Calculated properties

iron nickel silicide (FeNi₃Si₈) [Pm3̄m, no. 221] / DFT (r2SCAN) / K0: 183 GPa
Pt₄CuAl intermetallic [C2/m, no. 12], (2 0 1̄)-oriented surface / DFT (r2SCAN) / E_surf: 1.70 J/m²
La7Cu8RhO16 [P-1] / r²SCANh / theoretical minimum vertical gap between the valence and conduction bands: 2.63 eV / density: 5.58 g/cm^3 / decomposition energy (negative if stable): 52 meV atom⁻¹
copper tantalum sulfide (CuTaS₃) [Pnma, no. 62], (1 0 2)-oriented surface / DFT (r2SCAN) / E_surf: 0.29 J/m²
LiBa2Mg2Al5N8 [P-1] / hybrid DFT (HSE06) / heat of formation: -1.12 eV atom⁻¹
Na3IrAu2Sn3 [P-62m], (30-31) surface / DFT (r2SCAN) / E_surf: 0.68 J/m²
Al₅O₆(AsO₄) [Pmn2₁, no. 31] / hybrid DFT (HSE06) / theoretical minimum vertical gap between the valence and conduction bands: 5.75 eV
potassium barium magnesium hydride (K₂Ba₅Mg₃H₁₈) [R3̄m, no. 166] / r²SCAN+U ΔSCF, scaled to measurement / estimated lowest 4f→5d absorption energy of Ce³⁺: 2.04 eV
Pd₃Au₇ intermetallic [P6̄, no. 174] / DFT (r2SCAN) / mean atomic volume: 16.7 Å^3/atom
calcium vanadium carbide (Ca₄V₉C₁₉) [Cmmm, no. 65] / DFT (r2SCAN) / density: 3.91 g/cm^3 / decomposition energy (negative if stable): 155 meV atom⁻¹ / E_coh per atom: 6.37 eV atom⁻¹ / D(EF): 0.40 per eV per atom
Be₂GaGe₂N₅ [Cmc2₁, no. 36] / DFT (r2SCAN) / K0: 205 GPa
K12Hg2BiTe5 [R-3m] / DD-r²SCANH with spin-orbit coupling / DD-r²SCANH direct–fundamental gap difference Eg,dir − Eg: 0.14 eV
copper magnesium hafnium oxide (Cu₂MgHfO₄) [Pnnm, no. 58] / hybrid DFT (HSE06) / theoretical band-gap energy: 3.60 eV
Cs2Ca2BiSb [P4mm], start: r²SCAN / GW (G0W0@r²SCAN) / theoretical band-gap energy: 2.44 eV
La3AcSi4O13 [P-1], (100) surface / DFT (r2SCAN) / E_surf: 0.74 J/m²
Ti₇Nb₂Si₂C₈ [P3̄m1, no. 164] / DFT (r2SCAN) / mean atomic volume: 11.3 Å^3/atom